First-principles data

Ba2Cu3O5 in Cmmm, no. 65 by r2SCAN and HSE06 => frequency of the strongest IR mode 440 1/cm, intensity of the strongest IR band 1301 km/mol, combined IR intensity of all vibrational modes 5995 km/mol, highest polar LO phonon frequency 667 1/cm
NaDySe2 in R-3m, no. 166 by r2SCAN+rVV10 and r2SCAN => frequency of the strongest IR mode 147 1/cm, intensity of the strongest IR band 513 km/mol, combined IR intensity of all vibrational modes 891 km/mol, highest polar LO phonon frequency 225 1/cm
InGaSnO5 in P2/m, no. 10 by r²SCAN => frequency of the strongest IR mode 586 1/cm, intensity of the strongest IR band 612 km/mol, combined IR intensity of all vibrational modes 5209 km/mol, highest polar LO phonon frequency 766 1/cm
ScZrMoO6 in P42nm, no. 102 by r2SCAN+U and HSE06 => frequency of the strongest IR mode 462 1/cm, intensity of the strongest IR band 3460 km/mol, combined IR intensity of all vibrational modes 15908 km/mol, highest polar LO phonon frequency 808 1/cm
Sn2SeS in Pmc21, no. 26 by r2SCAN+rVV10 and r2SCAN => frequency of the strongest IR mode 130 1/cm, intensity of the strongest IR band 500 km/mol, combined IR intensity of all vibrational modes 2247 km/mol, highest polar LO phonon frequency 279 1/cm
KHo(CO3)2 in C2/c, no. 15 by r²SCAN => frequency of the strongest IR mode 1537 1/cm, intensity of the strongest IR band 2656 km/mol, combined IR intensity of all vibrational modes 7999 km/mol, highest polar LO phonon frequency 1660 1/cm
Bi3AuO6 in P2/m, no. 10 by r²SCAN => frequency of the strongest IR mode 440 1/cm, intensity of the strongest IR band 1800 km/mol, combined IR intensity of all vibrational modes 8619 km/mol, highest polar LO phonon frequency 611 1/cm
Sr14Sn3As12 in R3, no. 146 by r2SCAN+rVV10 and r2SCAN => frequency of the strongest IR mode 162 1/cm, intensity of the strongest IR band 816 km/mol, combined IR intensity of all vibrational modes 7961 km/mol, highest polar LO phonon frequency 220 1/cm
Ba2Ca2BiSbS in I4mm, no. 107 by r2SCAN+rVV10 and r2SCAN => frequency of the strongest IR mode 386 1/cm, intensity of the strongest IR band 758 km/mol, combined IR intensity of all vibrational modes 2400 km/mol, highest polar LO phonon frequency 398 1/cm
La3BiO6 in R-3 by r²SCAN => frequency of the strongest IR mode 208 1/cm, intensity of the strongest IR band 2699 km/mol, combined IR intensity of all vibrational modes 10336 km/mol, highest polar LO phonon frequency 533 1/cm
Sc2TeO6 in P321, no. 150 by r²SCAN => frequency of the strongest IR mode 426 1/cm, intensity of the strongest IR band 1717 km/mol, combined IR intensity of all vibrational modes 8817 km/mol, highest polar LO phonon frequency 795 1/cm
SrLaAgTe2Se in Cmcm by r2SCAN+rVV10 and r2SCAN => frequency of the strongest IR mode 116 1/cm, intensity of the strongest IR band 250 km/mol, combined IR intensity of all vibrational modes 1137 km/mol, highest polar LO phonon frequency 177 1/cm
NiMoO4 in Cmcm, no. 63 by r2SCAN+U and HSE06 => frequency of the strongest IR mode 738 1/cm, intensity of the strongest IR band 1400 km/mol, combined IR intensity of all vibrational modes 3993 km/mol, highest polar LO phonon frequency 993 1/cm
Zn2Ge2As3P in C2, no. 5 by r²SCAN => frequency of the strongest IR mode 328 1/cm, intensity of the strongest IR band 239 km/mol, combined IR intensity of all vibrational modes 1342 km/mol, highest polar LO phonon frequency 367 1/cm
SrNiPdO4 in Imma, no. 74 by r2SCAN+U and HSE06 => frequency of the strongest IR mode 470 1/cm, intensity of the strongest IR band 1050 km/mol, combined IR intensity of all vibrational modes 3765 km/mol, highest polar LO phonon frequency 678 1/cm
Ca2Mn2O7 in P-1 by r2SCAN+U and HSE06 => frequency of the strongest IR mode 759 1/cm, intensity of the strongest IR band 1138 km/mol, combined IR intensity of all vibrational modes 8531 km/mol, highest polar LO phonon frequency 951 1/cm